First-principles data

Crystal, Symmetry, Functional, Formation energy from the elements [eV per atom]
LaTaNbRu3, No. 139, r2SCAN meta-GGA, -0.33